DFT results

HfTi5CN5 (Cm), [100] axis strained uniaxially by -1% / PET-MAD-S 1.6 (machine-learned potential) / energy difference ΔE with respect to the unstrained lattice 1.426 meV per atom / stress along the uniaxial loading direction (positive for tension) -4.613 GPa